DFT results

| Crystal | Space group | System | Theory | Calculated VBM–CBM gap [eV] |
|---|---|---|---|---|
| Cd1 Rh5 | P4/mmm | +2.4% strain along [110], no Poisson relaxation | HSEsol | 0.00 |